{"formula": "O interstitial at the (011) twin boundary in MnP-type NiSi", "case": "most favorable segregation site, 1 solute per 0.66 nm²", "xc": "r2SCAN", "atoms-in-molecules (AIM) charge of the O solute atom [e]": -1.77}